According to DFT-PBEsol, triclinic Cd₃Zn₁₃Au₂Se₁₂Te₆ [P1] (closely spaced impurity pair) (remark: doubtful: the reference from which the result counts may be unsound) has a pair interaction energy E_int (negative values indicate attraction) of -0.622 eV.
At the PET-OMat-S (machine-learned potential) level, GdTi7C8 [Fmmm] (close pair) shows a pair interaction energy E_int (negative values indicate attraction) of -0.406 eV.
According to DFT-HSE06, monoclinic Nb₅AsTe₂ [Cm] (closely spaced impurity pair) (remark: doubtful: it includes the strain energy of another functional's geometry) has a pair interaction energy E_int (negative values indicate attraction) of 0.084 eV.
According to DFT (LDA), monoclinic In₉Ga₃SbSe₁₁ [Cm] (closely spaced impurity pair) (remark: doubtful: it includes the strain energy of another functional's geometry) has a pair interaction energy E_int (negative values indicate attraction) of -0.212 eV.
According to DFT-PBEsol, triclinic Zn₄NiP₇ [P1] (distant dopant pair) (remark: doubtful: the reference from which the result counts may be unsound) has a pair interaction energy E_int (negative values indicate attraction) of -1.309 eV.
At the mBEEF level, an ultrathin sheet of Ta₃Mo₃S₅NSe₆ (middle dopant pair) (remark: doubtful: it includes the strain energy of another functional's geometry) shows a pair interaction energy E_int (negative values indicate attraction) of -0.485 eV.
At the DFT-r2SCAN level, hexagonal Ta₄B₇P [P6/mmm] (distant dopant pair) (remark: doubtful) shows a pair interaction energy E_int (negative values indicate attraction) of -1.333 eV.
According to DFT-r2SCAN, triclinic Ta₆SbAs₈P₃ [P1] (closely spaced impurity pair) (remark: doubtful: the reference from which the result counts may be unsound) has a pair interaction energy E_int (negative values indicate attraction) of -0.051 eV.
According to SevenNet-l3i5 (machine-learned potential), Zr13Re2Te12 [I4] (middle pair) has a pair interaction energy E_int (negative values indicate attraction) of -0.241 eV.
According to HISS, monoclinic Ca₂Sc₂AlZn₇ [Pm] (distant dopant pair) (remark: doubtful: it includes the strain energy of another functional's geometry) has a pair interaction energy E_int (negative values indicate attraction) of -0.017 eV.
According to DFT-HSE06, TiV13Co2 [Cm] (far pair) (remark: doubtful: it includes the strain energy of another functional's geometry) has a pair interaction energy E_int (negative values indicate attraction) of -0.733 eV.
According to PET-OMat-S (machine-learned potential), monoclinic Co₁₆Ni₂P₉ [Cm] (middle dopant pair) (remark: doubtful) has a pair interaction energy E_int (negative values indicate attraction) of 0.006 eV.
At the WC level, ReSi5N8 [P1] (close pair) (remark: doubtful: it includes the strain energy of another functional's geometry) shows a pair interaction energy E_int (negative values indicate attraction) of -1.788 eV.
According to DFT (LDA), orthorhombic Ti₄Si₂CdSb₅ [Amm2] (middle dopant pair) (remark: doubtful: it includes the strain energy of another functional's geometry) has a pair interaction energy E_int (negative values indicate attraction) of 0.279 eV.
According to DFT-HSE06, monoclinic Au₂Ag₂GaSn₇ [Cm] (closely spaced impurity pair) (remark: doubtful: it includes the strain energy of another functional's geometry) has a pair interaction energy E_int (negative values indicate attraction) of -0.052 eV.
According to TM, monoclinic Cd₂Al₇GeAs₈S₂ [Pm] (closely spaced impurity pair) (remark: doubtful: it includes the strain energy of another functional's geometry) has a pair interaction energy E_int (negative values indicate attraction) of -0.167 eV.
At the HISS level, Ni2B2ClF9 [P1] (middle pair) (remark: not the ground state; doubtful: it includes the strain energy of another functional's geometry) shows a pair interaction energy E_int (negative values indicate attraction) of -0.196 eV.
According to PET-OMat-S (machine-learned potential), La2Ti13Se12 [C2/m] (far pair) has a pair interaction energy E_int (negative values indicate attraction) of -1.055 eV.
According to PET-OMAD-S (machine-learned potential), orthorhombic Hf₄Zn₅GaAl₆ [Fmmm] (middle dopant pair) has a pair interaction energy E_int (negative values indicate attraction) of 0.036 eV.
According to DFT-r2SCAN, monoclinic Hf₆Zn₅CoN₂ [Cm] (closely spaced impurity pair) has a pair interaction energy E_int (negative values indicate attraction) of 0.163 eV.
At the rMS-RPBEl level, hexagonal W₄SiSe₇ [P6̄m2] (closely spaced impurity pair) (remark: doubtful: it includes the strain energy of another functional's geometry) shows a pair interaction energy E_int (negative values indicate attraction) of -0.763 eV.
According to PET-OMAD-S (machine-learned potential), rhombohedral Ir₈SiO₁₅ [R3] (closely spaced impurity pair) (remark: doubtful) has a pair interaction energy E_int (negative values indicate attraction) of 1.866 eV.
According to MS-B86bl, Sr4Ta2PN5 [C2/c] (far pair) (remark: doubtful: it includes the strain energy of another functional's geometry) has a pair interaction energy E_int (negative values indicate attraction) of -0.450 eV.
According to HSEsol, orthorhombic Zr₁₀AlSn₅ [Amm2] (distant dopant pair) (remark: doubtful: it includes the strain energy of another functional's geometry) has a pair interaction energy E_int (negative values indicate attraction) of 0.022 eV.
At the DFT-HSE06 level, triclinic In₇HgP₄As₄ [P1] (distant dopant pair) (remark: doubtful: it includes the strain energy of another functional's geometry) shows a pair interaction energy E_int (negative values indicate attraction) of -0.047 eV.
At the PET-OMat-S (machine-learned potential) level, NbNi17 [C2/m] (middle pair) shows a pair interaction energy E_int (negative values indicate attraction) of -0.236 eV.
According to PET-OMat-S (machine-learned potential), Cs3Ca3SeI8 [P1] (close pair) has a pair interaction energy E_int (negative values indicate attraction) of -0.849 eV.
According to r2SCAN+D3(BJ), triclinic Cu₄Zn₂Sn₂CSe₇ [P1] (closely spaced impurity pair) (remark: doubtful) has a pair interaction energy E_int (negative values indicate attraction) of 0.059 eV.
At the PET-OMat-S (machine-learned potential) level, monoclinic Ir₁₄PtAl₃ [Pm] (distant dopant pair) shows a pair interaction energy E_int (negative values indicate attraction) of 0.132 eV.
At the DFT-HSE06 level, monoclinic Nb₉Pd₂₅Ge₂ [Cm] (closely spaced impurity pair) (remark: doubtful: it includes the strain energy of another functional's geometry) shows a pair interaction energy E_int (negative values indicate attraction) of 1.183 eV.
At the DFT-PBEsol level, monoclinic V₈CdIr₇ [C2/m] (distant dopant pair) (remark: doubtful: the cell, or its vacuum, may be too small for this result) shows a pair interaction energy E_int (negative values indicate attraction) of 0.265 eV.
According to PET-OMat-S (machine-learned potential), triclinic Zn₄AuP₇ [P1] (closely spaced impurity pair) has a pair interaction energy E_int (negative values indicate attraction) of -0.347 eV.